DFT results

* Si(100)-(2×1) passivated with one Cl per dimer atom (two per dimer), etch step (*Ge)SiCl3 + *Ge-Cl → *Ge-*Ge + SiCl4(g) (SiCl4 leaving, with a neighbour's Cl; once the site has reacted with 2 Cl2; Ge in place of three of the site's Si neighbours), 1.18 nm² cell: transition-state theory on HSE06-D3(BJ)//r²SCAN+rVV10 (remark: r2SCAN+rVV10 missed its lab check on barriers; includes the strain of a crowded layer) log10 of the barrier-crossing rate constant in s⁻¹ at 25 °C 5.3, log10 of the barrier-crossing rate constant in s⁻¹ at 250 °C 8.7, log10 of the barrier-crossing rate constant in s⁻¹ at 600 °C 10.5
* Si0.5Ge0.5(100)-(2×1), with one H on each dimer atom, reaction Si-H* + GaMe3 → Si-GaMe2* + CH4 (ligand exchange on a hydrogen-ended surface), 1.22 nm² cell: transition-state theory on HSE06-D3(BJ)//r²SCAN+rVV10 (remark: not checked against measurements; one random arrangement of the alloy) log10(k/s⁻¹) from the adsorbed state at 300 °C 2.8, log10(k/s⁻¹) from the adsorbed state at 400 °C 4.2
* OH-terminated amorphous SiO$_2$ (4.1 OH/nm²), reaction O-H* + O-TaCl4* → (O)2TaCl3* + HCl (later ligand exchange; following O-H* + TaCl5 → O-TaCl4* + HCl; the grafted Ta is bonded to one O and one OH of the surface), 1.45 nm² cell: transition-state theory on rev-vdW-DF2//r²SCAN+rVV10 (remark: r2SCAN+rVV10 missed its lab check on barriers; a higher saddle may lie on the way; one patch of a glass that a learned potential made; the products lie above the transition state; the saddle may be that of another motion) log₁₀ of the first-order rate constant for barrier crossing at 100 °C, in s⁻¹ 7.7, log₁₀ of the first-order rate constant for barrier crossing at 200 °C, in s⁻¹ 8.8, log₁₀ of the first-order rate constant for barrier crossing at 300 °C, in s⁻¹ 9.5, log₁₀ of the first-order rate constant for barrier crossing at 400 °C, in s⁻¹ 10.0